Simulation summary

diamond cubic silicon [Fd-3m], W interstitial, in the lowest form on its migration path by GGA-PBEsol (remark: the same calculation in r2SCAN missed its lab check) -> V_rel (q = +1, EF = VBM) 3.0 Å³, relaxation volume for q = +1, EF at the CBM 0.0 Å³
monoclinic zirconia, Ag on the Zr site, in its lowest form at each charge by r²SCAN (remark: not checked against measurements) -> V_rel (q = -3, EF = VBM) 12.2 Å³, relaxation volume for q = -3, EF at the CBM 11.9 Å³, slope of defect formation energy vs. (001) biaxial tensile strain, charge state -3, Fermi level at VBM -291 meV/%, slope of defect formation energy vs. tensile strain, uniaxial stress along [100], charge -3, Fermi level at the valence band edge -158 meV/%